Computed values

formula	symmetry	case	functional	remark	result
La5YAu4Ag2	I4mm	-	r2SCAN+SOC	-	volume per atom 26.4 A^3/atom
tetragonal Sr2Mn2OTe2F2	#139	-	EV93	-	largest single-site spin moment (m_max) 4.233 μ_B
monoclinic RbTlS5	#8	-	MACE-MPA-0 (machine-learned potential)	doubtful: it relaxed to a cell whose proportions differ from the given one's by over 8%	ΔHf -0.37 eV atom⁻¹
Ti3Ni2Ga	P4/mmm	-	PET-OMat-S (machine-learned potential)	-	volume per atom 14.3 A^3/atom
tetragonal RbK2TeH	#123	-	DFT (r2SCAN)	-	volume per atom 32.2 A^3/atom
tetragonal CuScCl4	#82	-	PBEsol+D3(BJ)-ATM	-	ε∞ (isotropic average) 4.050; direction-averaged n(0) 2.013; double refraction (ne − no) 0.120
hexagonal LiAgSe	#194	-	DFT (r2SCAN)	-	volume per atom 19.3 A^3/atom
hexagonal MoRh2	#194	-	SevenNet-0 (machine-learned potential)	-	frequency of the lowest Γ-point optical mode (negative values denote imaginary frequencies) -38.49 cm^-1
rhombohedral CdHgZn5Te7	#160	-	MACE-MPA-0+D3(BJ) (machine-learned potential)	-	volume per atom 30.4 A^3/atom
tetragonal AgInAt4	#82	under biaxial strain of +0.8% in the (001) plane	DFT (PBEsol)	-	calculated VBM–CBM gap 1.06 eV
Au2ZnSnSeTe3	Cm	-	DFT (PBEsol)	-	ΔHf -0.13 eV atom⁻¹
rhombohedral Rb4BeP2	#166	-	PET-MAD-S 1.6 (machine-learned potential)	-	ΔHf -0.48 eV atom⁻¹